## the aqueous cleavage of the Si-N bond of SiH2(NH2)-NHSiH3 (a cluster model of hydrogen-rich nitride or polysilazane) by water (helped by H3PO4), 3 further explicit waters, etchant at 1 mol/L, an alternative to the lowest path found, associative path
PBE0-D3(BJ)/SMD//B3LYP-D4 results
remark: this method missed its lab check; rough, as a constrained structure stands in for a saddle; ωB97M-V's Si-N barriers are far below those from measured etch rates
Gibbs free energy barrier at 25 °C (largest rise from the reactants or any preceding minimum): 27.7 kJ/mol

## attack of HF(aq) that breaks the Si–N bond of SiH(OH)2-NHSiH3 (a cluster representing silicon nitride), 3 additional explicit water molecules, 1 M etchant, associative pathway, not the lowest path found
PBE0-D3(BJ)/SMD//B3LYP-D4 results
remark: this method missed its lab check; ωB97M-V's Si-N barriers are far below those from measured etch rates
Gibbs free energy barrier at 25 °C (largest rise from the reactants or any preceding minimum): 60.1 kJ/mol

## breaking of the Si-O bond in a cluster model of SiO2, Si(OH)3-OSi(OH)3, on reaction with H2PO4⁻ in the aqueous phase, plus 3 explicit H2O, etchant conc. 1 M, proceeding associatively
ωB97M-V/SMD//B3LYP-D4 results
remark: this method missed its lab check
Gibbs free energy barrier at 25 °C (largest rise from the reactants or any preceding minimum): 65.9 kJ/mol
log10(k_Eyring/s⁻¹) per bond at 25 °C with 1 mol/L etchant: 1.3
base-10 logarithm of the second-order rate constant per bond in L/(mol·s) from the Eyring equation at 25 °C and infinite dilution: 3.1

## H3PO4-mediated Si–N bond scission in the SiCN model cluster Si(OH)3-NHSi(CH3)3 in water, plus 3 explicit H2O, etchant conc. 1 M, proceeding associatively
r²SCAN-D4/SMD//B3LYP-D4 results
remark: this method missed its lab check; ωB97M-V's Si-N barriers are far below those from measured etch rates
Gibbs free energy barrier at 25 °C (largest rise from the reactants or any preceding minimum): 17.2 kJ/mol
log10(k_Eyring/s⁻¹) per bond at 25 °C with 1 mol/L etchant: 9.8